{"compound": "In3AlAs4", "space_group": "P-43m", "system": "neutral Al vacancy, Al-rich", "method": "r2SCAN+rVV10", "remark": "ends as As on Al's site beside a vacancy of As", "energy of formation [eV]": 3.88}
{"compound": "Cu2HgSiS4", "space_group": "Pmn21, no. 31", "system": "neutral Si vacancy (VSi), silicon-rich environment", "method": "r2SCAN meta-GGA", "remark": "ends as Cu on Si's site beside a vacancy of Cu", "energy of formation [eV]": 3.08}
{"compound": "Pt2Si3", "space_group": "P63/mmc", "system": "neutral Pt vacancy, Pt-rich", "method": "r2SCAN meta-GGA", "remark": "ends as Si on Pt's site beside a vacancy of Si", "energy of formation [eV]": 1.96}
{"compound": "HfNiAl", "space_group": "P-62m, no. 189", "system": "neutral Hf vacancy (VHf), hafnium-rich environment", "method": "r2SCAN meta-GGA", "remark": "ends as Ni on Hf's site beside a vacancy of Ni", "energy of formation [eV]": 3.42}